DFT results

At the DFT-r2SCAN level, the hexagonal ErZnTl(11-24) surface (P6_3/mmc) (outermost layer ErZnTl, subsurface ErZnTl) shows an isotropic part of the surface stress tensor (positive for tension) of 0.7 N/m.